First-principles data

With r2SCAN-D4//ωB97X-D3(BJ), we obtain for gas-phase negative ion formation via e⁻ + C₆F₁₄ → CF₃CF₂CF₂CF₂CF₂CF₂⁻ + F (parent molecule: perfluorohexane) (remark: not checked against measurements) a 0 K thermochemical threshold energy of 3.25 eV.
With PBE0-D3(BJ)//ωB97X-D3(BJ), we obtain for the gas-phase dissociative electron attachment e⁻ + Ir(hfac)(cod) → Ir(hfac)⁻ + cod (cod: 1,5-cyclooctadiene, hfac: hexafluoroacetylacetonato) (remark: not checked against measurements) a 0 K thermochemical threshold energy of 3.45 eV.
With ωB97M-V//ωB97X-D3(BJ), we obtain for gas-phase negative ion formation via e⁻ + MoClBr₃ → MoClBr₂⁻ + Br (remark: not checked against measurements) a 0 K thermochemical threshold energy of -0.06 eV.
With CCSD(T)//ωB97X-D3(BJ), we obtain for the formation of the BI⁺/I⁻ ion pair in electron collisions with free BI₂ molecules (remark: not checked against measurements) a 0 K thermochemical threshold energy of 8.29 eV.
With r2SCAN-D4//ωB97X-D3(BJ), we obtain for the gas-phase dissociative ionization e⁻ + RhH(CO)3 → Rh(CO)3 + H⁺ + 2 e⁻ (remark: not checked against measurements) a 0 K thermochemical threshold energy of 16.56 eV.
With ωB97M-V//ωB97X-D3(BJ), we obtain for the gas-phase dissociative ionization e⁻ + SiCl3(NH3) → SiCl3⁺ + NH3 + 2 e⁻ (remark: not checked against measurements) a 0 K thermochemical threshold energy of 8.09 eV.
With B2GP-PLYP-D3(BJ)//ωB97X-D3(BJ), we obtain for dissociative electron attachment to gas-phase CO producing C⁻ and O (remark: not checked against measurements) a 0 K thermochemical threshold energy of 9.76 eV.
Calculations on O⁺ fragment ion production via e⁻ + AsOBr₂ → AsBr₂ + O⁺ + 2e⁻ in the gas phase with ωB97M-V//ωB97X-D3(BJ) (remark: not checked against measurements) yield a 0 K thermochemical threshold energy of 17.04 eV.
Calculations on the reaction TaCl₂(NH₂)(g) + e⁻ → TaCl₂⁻(g) + NH₂(g) with B2GP-PLYP-D3(BJ)//ωB97X-D3(BJ) (remark: not checked against measurements; a ground state's spin is unsure) yield a 0 K thermochemical threshold energy of 2.92 eV.
Calculations on the gas-phase dissociative electron attachment e⁻ + TaCl2(OMe) → TaCl(OMe) + Cl⁻ with ωB97M-V//ωB97X-D3(BJ) (remark: not checked against measurements; spin-contaminated; a ground state's spin is unsure) yield a 0 K thermochemical threshold energy of 1.11 eV.
Calculations on the gas-phase dissociative electron attachment e⁻ + GaMeBr2 → GaBr2⁻ + CH3 with CCSD(T)//ωB97X-D3(BJ) (remark: not checked against measurements) yield a 0 K thermochemical threshold energy of -0.01 eV.
With PBE0-D3(BJ)//ωB97X-D3(BJ), we obtain for gas-phase negative ion formation via e⁻ + SnF₃Br → SnF₂Br⁻ + F (remark: not checked against measurements) a 0 K thermochemical threshold energy of 0.41 eV.
Calculations on the gas-phase dissociative electron attachment e⁻ + RuCpH(CO)2 → RuH(CO)2 + Cp⁻ with B2GP-PLYP-D3(BJ)//ωB97X-D3(BJ) (remark: not checked against measurements) yield a 0 K thermochemical threshold energy of 3.16 eV.
With r2SCAN-D4//ωB97X-D3(BJ), we obtain for the electron-induced ion-pair dissociation of gaseous FeCl₂(CO)₂ into CO⁺ and FeCl₂(CO)⁻ (remark: not checked against measurements) a 0 K thermochemical threshold energy of 11.83 eV.
With ωB97M-V//ωB97X-D3(BJ), we obtain for the gas-phase dissociative ionization e⁻ + Mo(MeCp)(CO) → Mo(CO) + MeCp⁺ + 2 e⁻ (remark: not checked against measurements; a ground state's spin is unsure) a 0 K thermochemical threshold energy of 12.09 eV.
Calculations on the gas-phase dissociative electron attachment e⁻ + AlF3(thf) → AlF3⁻ + THF (thf: tetrahydrofuran) with PBE0-D3(BJ)//ωB97X-D3(BJ) (remark: not checked against measurements) yield a 0 K thermochemical threshold energy of 0.57 eV.